When an isolated pair of neutral Ar and Ni atoms (lowest electronic state found, relative to the separate atoms) is calculated with scalar-relativistic MP2 (remark: not checked against measurements; less sure, as one determinant describes the pair poorly), the energy relative to the separated atoms at R = 1.8 Å is 1.894 eV, the energy relative to the separated atoms at R = 2.4 Å is 0.125 eV and the energy relative to the separated atoms at R = 2.6 Å is 0.054 eV. When Na on C's site in 4H-SiC (space group P63mc) (on the 2b site with 4 Si neighbours at a mean 1.88 Å) is calculated with G0W0@r2SCAN + r2SCAN relaxation energies (remark: a lower state may be missing; the host's gap may be too narrow; not converged with the cell's size; not checked against measurements), the double donor level (+2/+1) above E_v is 1.67 eV. We ran RPBE//rev-vdW-DF2 on the reaction BC* → B* + C* on Ru(0001) and found that its energy barrier for the surface reaction from the adsorbed initial state is 0.93 eV. When tetrakis(dimethylamido)hafnium adsorbed on a full inhibitor layer of trimethoxy(propyl)silane (bound by Si(nPr)(OMe)3 + H* → SiC5H13O2* + CH4O; 2.3 per nm²) on hydroxylated ZrO2(-111) in the monoclinic phase, with 4.5 bridging OH/nm² (slab cell with a surface area of 1.33 nm²) is calculated with optB88-vdW//r2SCAN+rVV10 (remark: not checked against measurements; includes a rearrangement of the surface), the molecular adsorption energy (negative if bound) is -0.80 eV. We ran transition-state theory on optB88-vdW//r2SCAN+rVV10 (no better than guessing on published processes) on the initial uptake of tricarbonyl(trimethylenemethane)ruthenium after the inhibitor butylphosphonic acid (100 Pa; a layer with a one-molecule gap in each cell wherever it stays) on TiN(111), with a full layer of O in the places of the next N, and H on one O in three versus amorphous SiO2 with 4.1 OH per nm² (precursor at 10 Pa) (remark: r2SCAN+rVV10 missed its lab check on sticking probabilities; first steps on ideal surfaces, not a film's selectivity; one patch of a glass that a learned potential made; the limits are for a further step that takes 1 s or no time; the reference surface relaxed to a lower form; the slab has a lower form; this approach missed its lab check on selectivity; uptake on SiO2 may be too high; uptake on oxidised TiN is rough) and found that its lower limit of log10 of the uptake rate on oxidised TiN over that on SiO2 at 350 °C is -0.2 and its upper limit of the common logarithm of the ratio of the uptake rate on oxidized TiN to that on SiO2 at 350 °C is 1.7. We ran DFT-r2SCAN on interstitial C at the Al3Sc(111)/Ti-terminated TiN(111) coincidence interface (solute coverage 1 atom per 0.87 nm², 1:4 coincidence cell, 0° rotation, TiN strained -3.4% and -3.4%) (remark: this method missed its lab check; an idealized interface, with no sites tried inside the TiN; the conductor would break within itself first) and found that its Rice-Wang embrittlement energy per solute atom, signed negative for embrittlers and positive for cohesion enhancers, solute ending up on the TiN fracture surface is -0.20 eV and its ΔW_sep/A, solute on the TiN fracture surface is -0.04 J m⁻². When the reaction RuO3(OH)* + H2 → RuHO3* + H2O on TiN(111), with a full layer of O in the places of the next N, and H on one O in three, carrying the product of O-H* + RuO4 → O* and (RuO4·H)* (slab cell with a surface area of 0.93 nm²) is calculated with rev-vdW-DF2//r2SCAN+rVV10 (remark: not checked against measurements; the reference surface relaxed to a lower form), the final-state energy with products adsorbed, relative to reactants at infinite separation is -1.09 eV, the reaction energy to the fully separated products, referenced to the separated reactants is 0.11 eV and the product desorption energy is 1.20 eV. We ran r2SCAN-D4/SMD//B3LYP-D4 with 12 explicit outer waters on the dissociation of aqueous [CdF2(H2O)4] into H⁺ and [CdF2(OH)(H2O)3]⁻ (remark: the same calculation in ωB97M-V/SMD missed its lab check; the method's mean absolute error on like measurements is 2.6 log units) and found that its dissociation constant (pKa, 25 °C) is 4.7. We ran transition-state theory on rev-vdW-DF2//r2SCAN+rVV10 on (dimethylamino)trimethylsilane adsorbed on (101)-oriented α-cristobalite SiO2 capped with 4.9 NH2 per nm² of surface (at a gas pressure of 10 Pa, in a 1.63 nm² simulation cell) (remark: not checked against measurements; the slab has a lower form; the surface is metastable, as it has a lower form) and found that its log10 of the equilibrium fractional coverage of the molecular (non-dissociated) precursor state at 250 °C, ignoring its reactions is -8.0. When the reaction Be (adatom) + In (top layer) → Be (top layer) + In (adatom) (incorporation of an adatom) on InP(110) (clean surface) (lateral cell size 1.47 nm²) is calculated with rev-vdW-DF2//r2SCAN+rVV10 (remark: not checked against measurements), the incorporation energy (negative if favourable) is -1.82 eV. We ran DFT (LDA) on Ce-doped m-Hf0.5Zr0.5O2 (P21/c), 12.5 cat% Ce (cell and ions relaxed to zero stress, single Hf14Zr14Ce4O64 SQS cell) and found that its direction-averaged clamped-strain static permittivity is 20.1, its lowest principal static dielectric constant at constant strain is 17.0, its middle eigenvalue of the static dielectric tensor at fixed strain is 20.6 and its highest principal static relative permittivity at constant strain is 22.8. We ran DFT-r2SCAN on a Zn atom (bonded to 4 O; 2.50 Å from the defect) at interstitial H (charge +1; as a hydroxyl; nearest metals Ga at 2.5 Å, Zn at 2.5 Å, In at 3.0 Å, Ga at 3.4 Å and In at 3.4 Å) in a-InGaZnO (In:Ga:Zn = 1:4:1) (remark: such values missed their lab check; a learned potential made the glass) and found that its ⁶⁷Zn NQCC (C_Q) is 22.9 MHz and its asymmetry parameter of the nuclear quadrupole interaction is 0.25. We ran HSE06-D3(BJ)//r2SCAN+rVV10 on MoO2Cl2 adsorbed on a full inhibitor layer of tris(dimethylamino)(methyl)silane (bound by SiMe(NMe2)3 + H* → SiC5H15N2* + C2H7N; 1.8 per nm²) on a-Al2O3 with a surface OH coverage of 7.2 per nm² (slab cell with a surface area of 1.11 nm²) (remark: not checked against measurements; one patch of a glass that a learned potential made; the slab has a lower form) and found that its molecular adsorption energy (negative if bound) is -1.27 eV. When L12 NbZn3 is calculated with RPBE (remark: not checked against measurements), the ballistic-limit conductance per cross-sectional area, current crossing the (001) plane is 0.477 ×10¹⁵ S/m², the ballistic-limit conductance per cross-sectional area, current crossing the (110) plane is 0.492 ×10¹⁵ S/m², the ballistic-limit conductance per cross-sectional area, current crossing the (111) plane is 0.469 ×10¹⁵ S/m² and the average Sharvin conductance per unit area over all plane orientations is 0.487 ×10¹⁵ S/m². We ran DFT-r2SCAN on O_i in the Ru(0001)-electrode/amorphous SiO2/Ru(0001)-electrode stack with 1.1 nm⁻² of excess O (separation of 1.1 Å from the electrode's top atomic plane facing interface 2, areal concentration 10.5×10¹³ cm⁻²) (remark: one site in one model; not checked against measurements) and found that its defect formation energy at the electrode Fermi level, referenced to O2 molecules is -3.02 eV. We ran r2SCAN+rVV10 on polar o-HfO2 with 6.25% of the cations replaced by Si (polar-phase (111) in-plane lattice, ε_∥ = 0%, this phase in its lowest-energy epitaxial orientation, single quasirandom Hf30Si2O64 supercell) and found that its Q_Bader(Si), mean is 3.30 e, its Q_Bader(Hf), mean is 2.73 e and its Q_Bader(O), mean is -1.38 e.